First-principles data

A neutral vacancy on the Zr sublattice (V_Zr) (site 1 of 3) in HfZr₅N₆ (space group P6̄m2, No. 187) (supercell of 36 atoms) was studied in DFT-PBE, where its D(E) averaged from about 0.4 eV below to about 0.4 eV above EF equals 0.273 states/eV per atom.